DFT results

Stillinger-Weber (force field) gives the HgCdSSe (112̄0) surface (R3m, #160) (8.6 Å film) a surface energy of 0.72 J/m². MACE-MPA-0+D3(BJ) (machine-learned potential) gives the ZnGaInO₄ (112̄0) surface (R3m, #160) (8.4 Å film) a surface energy of 1.31 J/m². GGA-PBE predicts that the (110) surface of ScInN2 (P4/mmm) (4.6 Å film) has a surface energy of 0.86 J/m². DFT-LDA predicts that the (010) surface of Ta3Ti (Cmmm) (9.3 Å film) (remark: doubtful: it includes the strain energy of another functional's geometry) has a surface energy of 2.68 J/m². PET-OMat-S (machine-learned potential) gives the Pd₃Co₄ (100) surface (C2/m, #12) (5.2 Å film) a surface energy of 1.89 J/m². PET-OMAD-S (machine-learned potential) gives the MoWN₂ (101̄0) surface (P3̄m1, #164) (9.8 Å film) a surface energy of 1.96 J/m². GGA-PBE gives the (11-20) surface of CdHgS2 (R3m) (6.3 Å film) a surface energy of 0.29 J/m². BLYP predicts that the (001) surface of Ta2TiC3 (Immm) (9.4 Å film) (remark: doubtful: it includes the strain energy of another functional's geometry) has a surface energy of 3.01 J/m².